{"formula": "diamond cubic Si", "sg": "Fd-3m", "case": "interstitial Rh, in its lowest form at each charge", "xc": "HSE", "remark": "a charge isn't stable at this strain", "change in formation energy at -2% biaxial strain in the (001) plane in the most favourable orientation (charge +1, Fermi level at the valence band top) [meV]": 169, "change in formation energy at +2% biaxial strain in the (001) plane in the most favourable orientation (charge +1, Fermi level at the valence band top) [meV]": 88}